Computed values

## ZrSnTe4 (P2/m), sheet, 2 layers
rVV10 results
remark: doubtful: the cells may differ in a second way, such as a distortion that only some of them made, so their differences needn't come from the stated change
mean density of states in a window of roughly ±0.2 eV centred on E_F: 0.413 states/eV per atom

## Ca₂KO₆I (R3), neutral vacant calcium site (VCa) (site 1 of 2), 40-atom supercell
mBEEF results
calculated widest band gap in the vicinity of the Fermi level: 2.730 eV
calculated HOMO-LUMO gap: 0.053 eV

## Ni₆Pt₅V(001) surface (Immm), film 11.3 angstroms in thickness
GGA-PBEsol results
nearest-neighbor distance averaged over all atoms: 2.509 Å
vertical distance between the film's topmost and bottommost nuclei: 9.335 Å
min. internuclear distance: 2.417 Å

## Au₆RuHf₂(001) surface (C2/m), film 18.5 angstroms in thickness
DFT-LDA results
mean density of states in a window of roughly ±0.2 eV centred on E_F: 0.357 states/eV per atom

## Fe₂Sc₃Mg(110) surface (P4/mmm), film 4.4 angstroms in thickness
r²SCAN results
mean density of states in a window of roughly ±0.2 eV centred on E_F: 1.219 states/eV per atom

## Ca4FeO5 (I4/m)
TASK results
remark: doubtful: the run may have ended in a false, metastable or unconverged electronic or spin state
mean density of states in a window of roughly ±0.2 eV centred on E_F: 0.363 states/eV per atom
DOS spin polarization near E_F: -100 %

## MnAl (P4/mmm), (101) surface, 12.8 Å film
mBEEF results
mean density of states in a window of roughly ±0.2 eV centred on E_F: 0.578 states/eV per atom
DOS spin polarization near E_F: -39.36 %
maximum local spin moment: 3.420 μB

## cubic CaSiO3 perovskite (Pm-3m), Fe substituting for Ca, 1 in 8
GGA-PBEsol results
remark: doubtful: the cell's symmetry or starting geometry may have kept it from a lower structure
calculated widest band gap in the vicinity of the Fermi level: 1.598 eV
calculated HOMO-LUMO gap: 0.000 eV

## Li₂SiF₆ (P321)
evGW0@PBEsol results
calculated band gap E_g: 13.61 eV

## FrNiBr3 (P63/mmc), neutral Fr interstitial, 30-atom cell
HSE results
calculated widest band gap in the vicinity of the Fermi level: 2.285 eV
calculated HOMO-LUMO gap: 0.019 eV
M_tot per cell: 11 μB
maximum local spin moment: 1.645 μB

## AlNb₂Zr (P4/mmm)
OFR2 results
mean density of states in a window of roughly ±0.4 eV centred on E_F: 0.944 states/eV per atom

## Ni₃PtPdCo₃ (Fmmm)
OFR2 results
magnetization M: 1.06 μB/atom

## SnTi₂TaSe₈ (P3m1)
DFT-LDA results
mean density of states in a window of roughly ±0.4 eV centred on E_F: 0.405 states/eV per atom

## PbAu₂ (Fd3̄m)
TPSS results
calculated HOMO-LUMO gap: 0.000 eV

## Rh₇Y (Fm3̄m), neutral vacant yttrium site (VY), 32-site supercell, μ_Y at the Y-rich limit
GGA-PBEsol results
energy of formation: 3.55 eV

## RuY₆I₁₀ (P1̄), neutral native yttrium interstitial (Yᵢ), 34 atoms per supercell, pure elements as reference
PET-OMat-S (machine-learned potential) results
energy of formation: 0.64 eV

## GaZr₂Sb₃ (P4̄m2), neutral vacant antimony site (VSb) (9-fold site), 24-atom supercell
DFT-LDA results
mean density of states in a window of roughly ±0.4 eV centred on E_F: 0.492 states/eV per atom

## HfZrPtTe6 (P3m1)
optB86b-vdW results
mean density of states in a window of roughly ±0.4 eV centred on E_F: 0.299 states/eV per atom

## Cu₄Ni₄Rh(001) surface (I4/mmm), film 7.0 angstroms in thickness
GGA-PBEsol results
remark: doubtful
DOS spin polarization near E_F: -24.74 %

## Bi₂Pt₂HfMg (Fdd2), neutral platinum-on-magnesium antisite defect (PtMg), 24 atoms per supercell, pure elements as reference
r²SCAN results
energy of formation: 2.64 eV

## NbTaLu₂O₈ (P2), neutral vacant lutetium site (VLu) (site 2 of 2), 24-atom supercell
BEEF-vdW results
M_tot per cell: 3 μB
maximum local spin moment: 0.495 μB

## Al₅CuNi₂ (R3m), neutral vacant aluminum site (VAl) (site 2 of 5), 32 atoms per supercell, pure elements as reference
HSE results
remark: doubtful: it includes the strain energy of another functional's geometry
energy of formation: 0.87 eV

## VGa2Al8 (P-1)
MS-B86bl results
remark: doubtful: it includes the strain energy of another functional's geometry
formation energy: -0.07 eV atom⁻¹

## MnTlSbI₆ (P312)
HISS results
magnetization M: 0.56 μB/atom

## Hg₃CdSeTe₃ (R3m), antimony dopant on a selenium site (SbSe), substitution level 1/4
GGA-PBEsol results
energy of substitution: 1.03 eV

## CsCl-type InRh (Pm3̄m), silicon dopant on an indium site (SiIn), 3.7% Si-doped
r²SCAN results
mean density of states in a window of roughly ±0.4 eV centred on E_F: 0.500 states/eV per atom

## GdNbO4 (C2/c), Re substituting for Nb, 1 in 4
r²SCAN results
M_tot per cell: 30 μB
maximum local spin moment: 6.948 μB

## ScBi3O6 (P21/c)
HSE results
formation energy: -1.68 eV atom⁻¹

## In3GaTeSe2S (P2/m)
HSE06+D3 results
alloy formation enthalpy from the P2/m parent compounds Ga₄TeSe₂S and In₄TeSe₂S: 28.20 meV/atom

## GaZn₃ScO₆ (R3m), neutral gallium-on-zinc antisite defect (GaZn) (site 3 of 3), 33 atoms per supercell, pure elements as reference
HSE results
remark: doubtful: it includes the strain energy of another functional's geometry
energy of formation: 0.51 eV

## Cu₅NiRu₂ (P3m1)
PET-OMat-S (machine-learned potential) results
formation energy: 0.15 eV atom⁻¹

## ZnCuLaMg (F4̄3m)
DFT-LDA results
mean density of states in a window of roughly ±0.4 eV centred on E_F: 0.563 states/eV per atom